First-principles data

crystal; space group; case; method; remark; ionisation energy [eV]
ScMoO4F; C2/m; (110) surface, 10.5 Å film; r2SCAN; -; 8.99
GaIn3Se4; Cm; atomically thin sheet, layer count 2; TASK; doubtful; 5.72